Computed values

DFT-HSE06 gives neutral interstitial Na (Na(i)) in monoclinic Na2TlAs (No. 11) (simulation box of 32 atoms) (remark: doubtful: the cells may differ in a second way, such as a distortion that only some of them made, so their differences needn't come from the stated change) a theoretical widest gap near the Fermi level of 0.474 eV.
r2SCAN+rVV10 gives O-site As (As(O)) (site 1 of 7) in monoclinic LiCrP2O7 (lithium chromium pyrophosphate) (No. 4) (1 out of 28) a theoretical widest gap near the Fermi level of 1.694 eV and a theoretical gap between filled and empty levels of 1.694 eV.
DFT-HSE06 predicts that a neutral Au monovacancy (V(Au)) in hexagonal CaAuAs (No. 186) (simulation box of 24 atoms) has a theoretical gap between filled and empty levels of 0.000 eV.
DFT-r2SCAN predicts that a (110) film of TiVO4 (about 14 Å thick ({112} on the underlying tetragonal axes), with Se for the outermost O) (remark: doubtful: the cell isn't fully relaxed) has an electron affinity of 5.3 eV.
DFT-r2SCAN predicts that Mn-site Fe (Fe(Mn)) in tetragonal MnNiCu2 (No. 139) (1 out of 9) has a substitution energy of 0.5 eV.
DFT (LDA) gives the (110) surface plane of tetragonal Ni2AgSi (No. 123) (film thickness 5.8 Å) a density of states within about 0.2 eV of the Fermi level of 0.536 states/eV per atom.
r2SCAN+D3(BJ) gives TaMo3Se8 (P-6m2) a formation energy of -0.8 eV per atom.
DFT-r2SCAN predicts that orthorhombic PdInPb (No. 46) has a bulk modulus of 80 GPa.
DFT-HSE06 gives the (010) surface of Sc3BiS6 (P21/m) (3.8 Å film) an ionization potential of 6.8 eV.
r2SCAN+rVV10 predicts that a neutral Ni monovacancy (V(Ni)) in monoclinic SrMg11Ni (No. 12) (52-atom supercell, referenced to the pure elements) (remark: doubtful: it includes the strain energy of another functional's geometry) has a formation energy of 0.7 eV.
DFT-HSE06 gives the (11-20) surface plane of rhombohedral SrNiAl2 (No. 160) (film thickness 4.2 Å) a theoretical band gap of 0.0 eV.
DFT-r2SCAN predicts that the (101) surface of Zr2TiGa2 (P4/mbm) (8.3 Å film) (remark: doubtful) has a work function of 3.6 eV.
PET-OMat-S (machine-learned potential) predicts that a neutral Zn vacancy (4-fold site) in Sr2Zn3InAl4 (P-4m2) (30-atom cell, from the pure elements) has a formation energy of 1.0 eV.
SCAN predicts that tetragonal AuGaTe2 (No. 122) (remark: doubtful: it includes the strain energy of another functional's geometry) has a formation energy of -0.3 eV per atom.
DFT-r2SCAN predicts that Au substituting for Ag in Ag2HgSnS2Te2 (Fmm2) (1 in 8) has a lattice constant b of 8.821 Å and a mean distance from the doped site to its 4 nearest neighbours of 2.810 Å.
r2SCAN+rVV10 predicts that the (10-10) surface plane of rhombohedral LaNiAl4Ge2 (No. 166) (film thickness 5.9 Å) has a density of states within about 0.2 eV of the Fermi level of 0.470 states/eV per atom.
DFT-PBEsol predicts that the (100) surface plane of tetragonal Y2Rh2Au (No. 127) (film thickness 10.7 Å) has a surface energy of 1.6 J/m².
PET-OMat-S+D3(BJ) (machine-learned potential) gives a neutral Zn monovacancy (V(Zn)) in orthorhombic ZnP2O4H4 (No. 51) (44-atom supercell, referenced to the pure elements) a formation energy of 4.7 eV.
PET-OMAD-S (machine-learned potential) predicts that P-site Ge (Ge(P)) in tetragonal In4PAs2Sb (No. 115) (1 out of 4) has a substitution energy of 0.9 eV.
vdW-DF3-opt1 gives the (110) surface plane of tetragonal VW2Si6 (No. 139) (film thickness 9.0 Å) a density of states within about 0.2 eV of the Fermi level of 0.647 states/eV per atom.
DFT-PBEsol gives the (101) surface plane of tetragonal V4W3 (No. 139) (film thickness 9.1 Å) a surface energy of 3.5 J/m².
DFT-PBEsol predicts that C-site Cl (Cl(C)) in cubic AgBC4N4 (silver tetracyanoborate) (No. 215) (1 out of 12) has a net spin moment of the cell of 1 μB and a largest spin moment on one atom of 0.564 μB.
DFT (LDA) gives rhombohedral Mg3ZnPt6Si2 (No. 160) (remark: doubtful: it includes the strain energy of another functional's geometry) a formation energy of -0.7 eV per atom.
DFT-r2SCAN predicts that Sn-site Ge (Ge(Sn)) in cubic K2TaSnO6 (No. 225) (1 out of 4) has a substitution energy of 0.8 eV.
DFT-HSE06 gives hexagonal MgZrNi (No. 189) a theoretical band gap of 0.0 eV.
DFT-PBEsol predicts that the (001) surface of Hf2NiC (Cmcm) (5.1 Å film) has a surface energy of 2.9 J/m².
MACE-MPA-0 (machine-learned potential) predicts that Mn3CuFe6Al6 (C2) has a volume of 12 Å³ per atom.
rMS-RPBEl gives cubic ScPt7 (No. 225) a density of states within about 0.4 eV of the Fermi level of 0.943 states/eV per atom.
DFT-HSE06 predicts that the (110) surface plane of tetragonal MnAu4Ag (No. 123) (film thickness 9.5 Å) (remark: not the ground state) has a work function of 4.7 eV.
DFT-r2SCAN predicts that tetragonal AuSn5P4 (No. 139) has a density of states within about 0.2 eV of the Fermi level of 0.380 states/eV per atom.
DFT-PBEsol predicts that the (110) surface plane of orthorhombic IrGeP (No. 31) (film thickness 10.1 Å) has a theoretical band gap of 0.0 eV.
HISS gives the (010) surface plane of triclinic RbSbF3Br (No. 2) (film thickness 13.6 Å) (remark: doubtful: it includes the strain energy of another functional's geometry) a surface energy of 0.1 J/m².